Simulation summary

r²SCAN gives an In atom (bonded to 5 O; to 6 O without the defect; 3.84 Å from the defect) at an O vacancy with one H 2.1 Å away (charge -1; as H on metal; the missing O was bonded to 2 In and 1 Ga; the metals nearest to the vacant site are Ga at 1.5 Å, In at 1.7 Å, In at 2.3 Å, Ga at 3.8 Å and In at 3.9 Å) in amorphous multicomponent oxide with In, Ga and Zn cations in a mole ratio of 2:1:1 (remark: such values missed their lab check, which had only other elements; a learned potential made the glass; metals trap two of the electrons, and in HSE06 such forms are almost never as stable as charge +1) a QCC C_Q for In-115 of 270 MHz and an EFG asymmetry parameter η of 0.26.
G₀W₀@r²SCAN + r²SCAN relaxation energies predicts that Nb on Y's site in rhombohedral YOF (space group R-3m) (remark: less sure for a partly filled d or f shell; the host's gap may be too narrow; not converged with the cell's size; not checked against measurements) has a trap level E<sub>t</sub> − E<sub>v</sub> (+1/+2) of 4.08 eV.